compound & case & theory & remark & I_IR per cell (E ⊥ surface) [km/mol] \\
\hline
(101) surface of α-cristobalite SiO2 with 4.9 Q³ silanols/nm² & band of the symmetric Si-C stretch of CH3 bonded to Si (mixed with the symmetric Si-O stretch of O bonded to two Si; one mode per cell) at the reacting site before the step O-SiMe3* + HfCl4 → O-HfCl3* + SiMe3Cl (earlier: SiMe3(NMe2) binds at O-H and loses NMe2 as HNMe2), 1.6 nm² supercell & rev-vdW-DF2 & not checked against measurements; less sure, as it couples to atoms that were held & 4.5 \\